DFT results

Crystal	Symmetry	Theory	Remark	Result
SrScAgSe3 (strontium scandium silver selenide)	Cmcm	r2SCAN+D3(BJ)-ATM	-	computed minimum direct band gap 1.430 eV
CaMgTe2 (calcium magnesium telluride)	R-3m	DFT (LDA)	without LO-TO splitting	highest-frequency Γ mode without LO–TO splitting 252 1/cm